First-principles data

TiSiO₄ [I-4, tetragonal]; DFT-PBE (remark: doubtful); harmonic average of the effective mass of holes over crystal directions 1.550 m₀
PbFCl-type SrFCl, +2.4% (001) biaxial strain, out-of-plane dimension fixed; DFT-PBEsol (remark: doubtful); harmonic average of the effective mass of holes over crystal directions 1.560 m₀